First-principles data

Crystal; Space group; System; Method; Remark; Result
VZrHfTe6; R3; -; MACE-MPA-0 (machine-learned potential); doubtful: it includes the strain energy of another functional's geometry; ΔHf -0.66 eV per atom
CoNi2Ga; P4/mmm; -; DFT (LDA); -; ΔHf -0.23 eV per atom
Zn6IrCaBa; P3m1; -; DFT-HSE06; -; ΔHf -0.19 eV per atom
NbCa2O4; I4/mmm; -; DFT-r2SCAN; -; ΔHf -3.00 eV per atom
ScTa2Ga4; I4/mmm; -; DFT-r2SCAN; -; ΔHf -0.42 eV per atom
MnSiAl2; I4/mmm; -; DFT-r2SCAN; doubtful: it includes the strain energy of another functional's geometry; ΔHf -0.11 eV per atom
ScZnCuO3; P3m1; -; r2SCAN+D3(BJ); doubtful; hole effective mass (harmonic mean over directions) 6.331 m_e
Pb4BeMgS6; Cm; -; DFT-PBEsol; -; electron effective mass 0.29 m_e
In2TaNbO8; P2; -2.4% biaxial strain in the (010) plane; DFT-PBEsol; -; "unit-cell parameter a 4.729 Å; lattice parameter b 5.959 Å; c-axis lattice parameter 5.035 Å; ρ_calc 7.393 g/cm³; average nearest-neighbor distance 1.950 Å; minimum first-shell distance around Ta 1.896 Å"
Rb3SbF6; R3; -1% biaxial strain in the (0001) plane; DFT-HSE06; -; strain perpendicular to the (0001) plane 1.140 %
Ag13In3; Amm2; -; HISS; -; electronic density of states near the Fermi level (within about 0.4 eV) 0.248 states/eV per atom
Mn3Ge; P63/mmc; +1.6% uniaxial strain along [1-100]; SevenNet-0 (machine-learned potential); -; cell volume per atom 12.1 A^3/atom
cubic TiLaO3; -; at 8 GPa; DFT-PBEsol; -; electronic density of states near the Fermi level (within about 0.2 eV) 0.374 states/eV per atom
zircon-type VBiO4; -; -; DFT (LDA); -; electron effective mass 1.15 m_e
Pd2CeCaAs2; Pmma; -1.6% uniaxial strain along [001]; DFT-PBEsol; -; "unit-cell parameter a 7.666 Å; lattice parameter b 4.341 Å; c-axis lattice parameter 7.286 Å; ρ_calc 7.435 g/cm³; average nearest-neighbor distance 2.659 Å; minimum first-shell distance around Pd 2.445 Å"
CoRuBaO6; P-31m; -; DFT-PBEsol; -; cell volume per atom 14.0 A^3/atom
Al5NAs2Sb2; R3m; -; DFT (LDA); doubtful: it includes the strain energy of another functional's geometry; ΔHf -0.26 eV per atom
Gd4SnPTe2; Imma; C2/m order with 46% unlike pairs; PET-OMat-S (machine-learned potential); -; cell volume per atom 29.1 A^3/atom
FeBi2TiO6; R3; -; DFT-PBEsol; -; frequency of the lowest Γ-point optical mode (negative values denote imaginary frequencies) 78.93 cm^-1
Cu2TeI6; R-3; -; r2SCAN+D3(BJ); doubtful; electron effective mass 0.60 m_e
VMn3Ag3Te8; R-3m; -; DFT-PBEsol; -; "elastic stiffness c13 47.81 GPa; elastic stiffness c33 75.33 GPa; elastic stiffness c44 23.81 GPa; maximum spin magnetic moment on a single atom 3.730 μB; νH 0.341; longitudinal sound velocity vl (polycrystalline) 3.288 km/s"
NbCrN; P4/nmm; +1% uniaxial strain along [110], other dimensions held; DFT-PBEsol; -; calculated energy gap 0.00 eV
Pt5V; P4/mmm; -; PET-OMat-S (machine-learned potential); -; ΔHf -0.27 eV per atom
Cu2Pt3Mo; P4/mmm; -1% biaxial strain in the (001) plane; vdW-DF-C09; doubtful; electronic density of states near the Fermi level (within about 0.2 eV) 0.587 states/eV per atom
FePdS2; P-6m2; -; DFT-r2SCAN; doubtful; orbital moment of the most magnetic element 0.034 μB
Mg3CdSn2O6; P4mm; -; rev-vdW-DF2; -; cell volume per atom 16.4 A^3/atom
Fe2YLaCSi2; Cm; -; SevenNet-0 (machine-learned potential); -; cell volume per atom 16.6 A^3/atom
TiVSn2S8; P-3m1; -3.6% biaxial strain in the (0001) plane; rVV10; -; net magnetization 0.08 Bohr magnetons per atom
Ti2PSb; P6_3/mmc; +2% uniaxial strain along [11-20], other dimensions held; MVS; -; "reflectance R at λ = 589 nm 42.85 %; n at 589 nm 3.105; extinction coefficient at 589 nm 2.209; n at 193 nm 1.893; extinction coefficient at 193 nm 2.033"
SnAgY; P6_3mc; +3.6% biaxial strain in the (0001) plane, other dimensions held; WC; -; electronic density of states near the Fermi level (within about 0.2 eV) 0.180 states/eV per atom
CS14; R-3m; at 2 GPa; GW (G0W0 from PBE); -; calculated min. direct gap 3.973 eV
Ga2Rh2ZrHfMg2; Fmm2; -; DFT-PBEsol; doubtful; E − E(P-4m2 order, 100% unlike pairs) 28.74 meV atom⁻¹